{"formula": "clean tungsten (110) surface", "case": "inhibitor layer of 1,3-diisopropylimidazol-2-ylidene (bound by IiPr → C9H15N2* + ½ H2), 1.48 nm² supercell, coverage of 0.7 molecules/nm²", "xc": "r2SCAN+rVV10", "fraction of the surface shadowed by the molecules' van der Waals spheres": 0.37, "maximum pinhole diameter [angstrom]": 6.7, "mean h_top of the molecules, measured from the surface [angstrom]": 4.6}
{"formula": "bare TiN(100)", "case": "inhibitor layer of pivalic acid (bound by tBuCOOH → C5H9O2* + ½ H2), 1.78 nm² cell, 0.6 molecules per nm²", "xc": "r2SCAN+rVV10", "remark": "its electronic state is in doubt", "fraction of the surface shadowed by the molecules' van der Waals spheres": 0.17, "maximum pinhole diameter [angstrom]": 12.2, "mean h_top of the molecules, measured from the surface [angstrom]": 5.8}
{"formula": "amorphous TiO2 surface with an OH density of 4.1 nm⁻²", "case": "inhibitor layer of (dimethylamino)trimethylsilane (bound by SiMe3(NMe2) + H* → SiC3H9* + C2H7N), 1.46 nm² supercell, coverage of 0.7 molecules/nm²", "xc": "r2SCAN+rVV10", "remark": "one patch of a glass that a learned potential made", "fraction of the surface shadowed by the molecules' van der Waals spheres": 0.19, "maximum pinhole diameter [angstrom]": 9.1, "mean h_top of the molecules, measured from the surface [angstrom]": 2.7}
{"formula": "amorphous Al2O3 surface with an OH density of 7.2 nm⁻²", "case": "inhibitor layer of butylamine (bound by BuNH2 + OH* → C4H10N* + H2O), 1.11 nm² supercell, coverage of 0.9 molecules/nm²", "xc": "r2SCAN+rVV10", "remark": "one patch of a glass that a learned potential made; some protons have moved; the slab has a lower form", "fraction of the surface shadowed by the molecules' van der Waals spheres": 0.30, "maximum pinhole diameter [angstrom]": 7.6, "mean h_top of the molecules, measured from the surface [angstrom]": 2.8}
{"formula": "hydroxylated rutile SnO2(110), with 4.7 terminal OH and 4.7 bridging OH per nm²", "case": "inhibitor layer of (dimethylamino)trimethylsilane (bound by SiMe3(NMe2) + H* → SiC3H9* + C2H7N), 1.29 nm² supercell, coverage of 0.8 molecules/nm²", "xc": "r2SCAN+rVV10", "remark": "this layer may not form", "fraction of the surface shadowed by the molecules' van der Waals spheres": 0.25, "maximum pinhole diameter [angstrom]": 8.0, "mean h_top of the molecules, measured from the surface [angstrom]": 3.5}
{"formula": "bare Mo(110)", "case": "inhibitor layer of 2,2,6,6-tetramethyl-3,5-heptanedione (enol) (bound by Hthd → C11H19O2* + ½ H2), 1.54 nm² cell, 0.7 molecules per nm²", "xc": "r2SCAN+rVV10", "fraction of the surface shadowed by the molecules' van der Waals spheres": 0.36, "maximum pinhole diameter [angstrom]": 6.6, "mean h_top of the molecules, measured from the surface [angstrom]": 5.2}
{"formula": "methylated a-SiO2 representing SiOCH, with surface densities of 2.8 nm⁻² for Si-CH3 and 1.4 nm⁻² for OH", "case": "full inhibitor layer of phenylphosphonic acid (bound by PhPO3H2 + OH* → PC6H6O3* + H2O), 1.45 nm² supercell, coverage of 0.7 molecules/nm²", "xc": "r2SCAN+rVV10", "remark": "another form might fill its gaps; one patch of a glass that a learned potential made; the slab may have a lower form; this layer may not form", "fraction of the surface shadowed by the molecules' van der Waals spheres": 0.27, "maximum pinhole diameter [angstrom]": 8.9, "mean h_top of the molecules, measured from the surface [angstrom]": 3.4}
{"formula": "clean platinum (111) surface", "case": "inhibitor layer of pyridine (bound by pyridine → C5H4N* + ½ H2), 1.67 nm² supercell, coverage of 0.6 molecules/nm²", "xc": "r2SCAN+rVV10", "fraction of the surface shadowed by the molecules' van der Waals spheres": 0.13, "maximum pinhole diameter [angstrom]": 10.7, "mean h_top of the molecules, measured from the surface [angstrom]": 5.3}
{"formula": "Ge(100) (2×1) reconstructed surface with every dimer atom capped by one H", "case": "inhibitor layer of (dimethylamino)trimethylsilane (bound by SiMe3(NMe2) + H* → SiC3H9* + C2H7N), 1.28 nm² supercell, coverage of 0.8 molecules/nm²", "xc": "r2SCAN+rVV10", "remark": "this layer may not form", "fraction of the surface shadowed by the molecules' van der Waals spheres": 0.24, "maximum pinhole diameter [angstrom]": 8.8, "mean h_top of the molecules, measured from the surface [angstrom]": 4.6}
{"formula": "amorphous Ta2O5 with 4.7 OH per nm²", "case": "full inhibitor layer of acetic acid (bound by AcOH + OH* → C2H3O2* + H2O), 1.27 nm² cell, 3.9 molecules per nm²", "xc": "r2SCAN+rVV10", "remark": "one patch of a glass that a learned potential made; some protons have moved; the slab has a lower form", "fraction of the surface shadowed by the molecules' van der Waals spheres": 0.69, "maximum pinhole diameter [angstrom]": 3.2, "mean h_top of the molecules, measured from the surface [angstrom]": 2.2}
{"formula": "amorphous Si3N4 with 4.3 NH2 and 4.3 NH per nm²", "case": "inhibitor layer of ethanethiol (bound by EtSH + NH2* → C2H5S* + NH3), 1.16 nm² cell, 0.9 molecules per nm²", "xc": "r2SCAN+rVV10", "remark": "one patch of a glass that a learned potential made; the slab has a lower form; this layer may not form", "fraction of the surface shadowed by the molecules' van der Waals spheres": 0.21, "maximum pinhole diameter [angstrom]": 9.6, "mean h_top of the molecules, measured from the surface [angstrom]": 2.0}
{"formula": "adsorbate-free (010) face of NiSi (Miller indices referred to the Pnma cell with b shortest)", "case": "inhibitor layer of butanethiol (bound by BuSH → C4H9S* + H*), 1.13 nm² supercell, coverage of 0.9 molecules/nm²", "xc": "r2SCAN+rVV10", "remark": "the slab has a lower form", "fraction of the surface shadowed by the molecules' van der Waals spheres": 0.33, "maximum pinhole diameter [angstrom]": 7.0, "mean h_top of the molecules, measured from the surface [angstrom]": 5.1}
{"formula": "amorphous HfO2 surface with an OH density of 6.7 nm⁻²", "case": "full inhibitor layer of 1,2-ethanedithiol (bound by ethanedithiol + OH* → C2H5S2* + H2O), 1.19 nm² supercell, coverage of 3.3 molecules/nm²", "xc": "r2SCAN+rVV10", "remark": "one patch of a glass that a learned potential made; some protons have moved; the full layer is unfavourable at 200 °C and 100 Pa", "fraction of the surface shadowed by the molecules' van der Waals spheres": 0.84, "maximum pinhole diameter [angstrom]": 2.3, "mean h_top of the molecules, measured from the surface [angstrom]": 2.9}
{"formula": "bare Ru(0001)", "case": "inhibitor layer of bis(dimethylamino)dimethylsilane (bound by SiMe2(NMe2)2 → SiC6H17N2* + ½ H2), 1.57 nm² cell, 0.6 molecules per nm²", "xc": "r2SCAN+rVV10", "fraction of the surface shadowed by the molecules' van der Waals spheres": 0.34, "maximum pinhole diameter [angstrom]": 7.4, "mean h_top of the molecules, measured from the surface [angstrom]": 5.2}
{"formula": "Cu2O(100) model of the Cu native oxide, with 5.6 bridging OH sites per nm²", "case": "inhibitor layer of acetic acid (bound by AcOH + OH* → C2H3O2* + H2O), 1.43 nm² supercell, coverage of 0.7 molecules/nm²", "xc": "r2SCAN+rVV10", "fraction of the surface shadowed by the molecules' van der Waals spheres": 0.13, "maximum pinhole diameter [angstrom]": 11.3, "mean h_top of the molecules, measured from the surface [angstrom]": 3.0}
{"formula": "clean copper (111) surface", "case": "inhibitor layer of bis(dimethylamino)dimethylsilane (bound by SiMe2(NMe2)2 → SiC6H17N2* + ½ H2), 1.48 nm² supercell, coverage of 0.7 molecules/nm²", "xc": "r2SCAN+rVV10", "remark": "this layer may not form", "fraction of the surface shadowed by the molecules' van der Waals spheres": 0.35, "maximum pinhole diameter [angstrom]": 6.8, "mean h_top of the molecules, measured from the surface [angstrom]": 5.5}
{"formula": "bare C54-phase TiSi2(001)", "case": "inhibitor layer of trimethoxy(propyl)silane (bound by Si(nPr)(OMe)3 → SiC5H13O2* + CH3O*), 1.57 nm² supercell, coverage of 0.6 molecules/nm²", "xc": "r2SCAN+rVV10", "remark": "sensitive to the site; the slab has a lower form", "fraction of the surface shadowed by the molecules' van der Waals spheres": 0.38, "maximum pinhole diameter [angstrom]": 8.4, "mean h_top of the molecules, measured from the surface [angstrom]": 4.6}
{"formula": "bare Co(0001)", "case": "inhibitor layer of butanethiol (bound by BuSH → C4H9S* + ½ H2), 1.47 nm² cell, 0.7 molecules per nm²", "xc": "r2SCAN+rVV10", "fraction of the surface shadowed by the molecules' van der Waals spheres": 0.21, "maximum pinhole diameter [angstrom]": 8.8, "mean h_top of the molecules, measured from the surface [angstrom]": 4.7}